Calculated properties

Crystal	Space group	System	Functional	Remark	Result
BaBPO5	P3221	Ba vacancy, in the growth that favours it most	r²SCAN with HSE06 band edges	-	defect formation enthalpy with the Fermi energy at midgap -0.62 eV
Y4Zr3O12	P-1	O vacancy, site 2i at 0.17 0.43 0.57	DD-RSH-CAM	further charges may be stable	(2+/+) level relative to the valence band maximum 4.75 eV; (2+/+) level's depth below the conduction band minimum 2.41 eV; (+/0) level relative to the valence band maximum 5.07 eV; (+/0) level's depth below the conduction band minimum 2.09 eV; (0/2-) level relative to the valence band maximum 6.12 eV; (0/2-) level's depth below the conduction band minimum 1.04 eV
CuAg5	P4/mmm	(103) surface, ending in CuAg5 over CuAg5	r²SCAN	-	WF 4.45 eV
Sr2GeO4	Fddd	(001) surface, ending in 2 O over Sr2Ge, from the bulk band edges	r²SCAN	-	ionization potential (IP) 6.46 eV
zinc-blende indium(III) phosphide	-	interstitial silicon (Siᵢ) diffusion, q=+2	RPA+ on HSE06's orbitals	-	3D migration barrier 1.15 eV
wurtzite aluminum nitride	P6₃mc, No. 186	antimony substituting for aluminum	DD-RSH-CAM	further charges may be stable	(2+/0) level relative to the valence band maximum 3.99 eV; (2+/0) level's depth below the conduction band minimum 2.48 eV; (0/2-) level relative to the valence band maximum 5.41 eV; (0/2-) level's depth below the conduction band minimum 1.06 eV; (2-/4-) level relative to the valence band maximum 6.27 eV; (2-/4-) level's depth below the conduction band minimum 0.20 eV
dithallium tritelluride (Tl₂Te₃)	C2/c, No. 15	(10-1) face, Te termination above Tl, from the bulk band edges	HSE	-	ionization potential (IP) 4.85 eV
As₂Te₂.₆₆₇Se₀.₃₃₃	C2/m, No. 12	statistically disordered mixed crystal	r²SCAN+rVV10	-	ΔE_mix 3.1 meV atom⁻¹; solid-solution interaction parameter W 0.052 eV per shared site; calculated density 5.95 g cm⁻³; (V − V_Vegard)/V_Vegard 0.4 %
orthorhombic calcium zirconium oxide(010) surface	-	CaO termination above O, from the bulk band edges	HSE	-	conduction band minimum below the vacuum level 0.08 eV
Y₂Mo₄O₁₅	P2₁/c, No. 14	yttrium vacancy hopping, ion charge: 3, path: the easiest	HSE06 on a learned potential's paths	In the semilocal functional, the barrier in all three directions came out 0.31 eV below that of the easiest path, which can't be so. The two calculations each had a search of their own, and differ in their size corrections or in the hops that they took to DFT, so both are that unsure. HSE06's barrier rests on the search for the easiest path, and may be as unsure	migration barrier 2.71 eV
α-PbO2-type stannic oxide	-	aluminum substituting for tin	DD-RSH-CAM	further charges may be stable	(0/-) level relative to the valence band maximum 2.40 eV; (0/-) level's depth below the conduction band minimum 1.91 eV
monoclinic zirconium oxide	-	defect pair of scandium substituting for zirconium and titanium substituting for zirconium	HSE	the host may rearrange around Sc_Zr–Ti_Zr(+2); another spin is within 0.1 eV	total magnetization for charge state q = +2 3 μ_B
h-boron nitride	P6₃/mmc, No. 194	boron vacancy defect	HSE	further charges may be stable; The perfect crystal gains by a distortion that a defect or a carrier set off in another calculation, so it is probably unstable at 0 K, and these numbers are for the undistorted form	(2+/+) level relative to the valence band maximum 0.09 eV; (2+/+) level's depth below the conduction band minimum 4.78 eV; (+/-) level relative to the valence band maximum 1.65 eV; (+/-) level's depth below the conduction band minimum 3.22 eV; (-/2-) level relative to the valence band maximum 4.44 eV; (-/2-) level's depth below the conduction band minimum 0.44 eV
Rb₃Sc₂Cl₉(11-20) surface	R-3c, No. 167	Rb₂Cl₂ termination above RbCl, from the bulk band edges	HSE	-	conduction band minimum below the vacuum level 1.93 eV
Cu₂ZnSnSe₂S₂(010) surface	Fmm2, No. 42	Se termination above 2 Cu, from the bulk band edges	HSE	-	conduction band minimum below the vacuum level 5.19 eV
Sc₂ZrMoO₈(112) surface	Cmmm, No. 65	O termination above 3 O	r²SCAN	-	change in distance of the outermost O atoms from the slab midplane on relaxation -0.09 Å
InSb₀.₃₇₈As₀.₆₂₂	F-43m, No. 216	statistically disordered mixed crystal	r²SCAN+rVV10	-	mean nearest-neighbour In–As distance 2.65 Å; mean nearest-neighbour In–Sb distance 2.80 Å
Cu₂MgSiSe₂S₂(001) surface	C2, No. 5	half a plane of Mg termination above Se, from the bulk band edges	HSE	-	conduction band minimum below the vacuum level 3.18 eV
silver tetraiodomercurate(II) (Ag₂HgI₄)	P-42m, No. 111	mercury vacancy defect	r²SCAN+rVV10 with HSE06 band edges	further charges may be stable	zero-phonon line energy E_ZPL for capture of an electron by the defect with charge -1 0.72 eV; relaxation energy for electron capture in charge state -1 0.56 eV; avg. phonon energy (e⁻ capture at q = -1) 11 meV; HR factor S, lower limit (e⁻ capture, charge state -1) 50.6; classical ΔEb for nonradiative electron capture at charge -1 0.01 eV
sodium silicide (NaSi)	C2/c, No. 15	arsenic substituting for silicon, crystallographic site 8f, atomic coordinates (0.06, 0.2, 0.69)	r²SCAN with HSE06 band edges	-	unpaired-electron count n_unp at a net charge of +1 0.00; unpaired-electron count n_unp at a net charge of 0 1; unpaired-electron count n_unp at a net charge of -1 0.00
GeAsSe	Pnna	As vacancy	HSE	-	(-/2-) level relative to the valence band maximum 2.16 eV; (-/2-) level's depth below the conduction band minimum 0.15 eV; (2-/3-) level relative to the valence band maximum 2.25 eV; (2-/3-) level's depth below the conduction band minimum 0.06 eV
MgCdSn₂P₄(101) surface	I-4, No. 82	half a plane of P termination above Mg, from the bulk band edges	r²SCAN+rVV10	-	ionization potential (IP) 4.87 eV
Y₃Mg₃IrPd₂(11-20) surface	P-62m, No. 189	2 Mg termination above IrPd₂ and, on the other side, Mg termination above 2 Y	r²SCAN	-	average surface energy 1.08 J/m^2; mean tensile surface stress τ (in-plane average) 1.4 N/m
Sr₄Ir₆O₁₉(110) surface	I23, No. 197	O termination above Sr₂O₃ and, on the other side, Ir termination above SrO₂	r²SCAN	-	average surface energy 1.25 J/m^2; mean tensile surface stress τ (in-plane average) 0.5 N/m